formula; space group; system; theory; remark; result
RbBi2VO6; Cc; -; G0W0@r²SCAN (with r²SCAN's spin-orbit coupling added); -; "calculated min. direct gap (G0W0, incl. SOC) 4.55 eV; lowest direct bandgap relative to the fundamental bandgap (one-shot GW with spin-orbit interaction) 0.03 eV"
Sr3AsP; R3c; -; r2SCAN meta-GGA; -; formation energy -1.28 eV atom⁻¹
GeSb2O7; Pnma; -; r²SCAN+rVV10; -; formation energy -1.57 eV atom⁻¹
NiCuSi2; Immm; -; r2SCAN meta-GGA; -; formation energy -0.26 eV atom⁻¹
Cr2NbO6; Pbcn; -; r²SCAN+U; -; "crystallographic density D_x 5.30 g/cc; decomposition energy (negative if stable) 16 meV atom⁻¹; N(E_F) 0.26 per eV per atom"
LuCr4Si2; Pnnm; -; r2SCAN meta-GGA; the magnetic order is undecided; "maximum local magnetic moment 2.61 μ_B; magnetization 0.08 T; absolute spin polarisation at the Fermi level 19 %"
SrCoMnN2; P42/mmc; -; r2SCAN meta-GGA; -; "maximum local magnetic moment 2.96 μ_B; magnetization 0.37 T; absolute spin polarisation at the Fermi level 86 %"
Mo3O5; Pnnm; without spin polarization; r2SCAN meta-GGA; -; "crystallographic density D_x 6.12 g/cc; cohesive energy of the solid 5.76 eV atom⁻¹"
CoMn2O5; P21; -; r²SCAN+U; -; net spin moment 0.75 μ_B/atom
AsTeO4Br; Pmn21; -; r²SCAN+rVV10; -; atomic volume 19.1 Å³ per atom
SrZnNiO3; Cmcm; -; r²SCAN+U; -; calculated band-gap energy 3.07 eV
Ge2Sb4Te3; P-3m1; -; r²SCAN+D4; -; formation energy -0.02 eV atom⁻¹